Within PET-OMAD-S (machine-learned potential), MgHgBeS3 [Imm2] is found to have a shear modulus (Hill average) of 22.22 GPa, a Young's modulus (Hill average) of 60.07 GPa, a Poisson's ratio (Hill average) of 0.352, a longitudinal speed of sound in a polycrystal of 4.637 km/s, a transverse speed of sound in a polycrystal of 2.217 km/s and an elastic Debye temperature of 272.5 K.

Within MACE-MPA-0 (machine-learned potential), BaNi$_3$Cu$_2$ [#191] is found to have a shear modulus (Hill average) of 37.25 GPa, a Young's modulus (Hill average) of 97.60 GPa, an elastic constant C11 of 123.3 GPa, an elastic constant C12 of 67.24 GPa, an elastic constant C13 of 58.10 GPa and an elastic constant C33 of 159.6 GPa.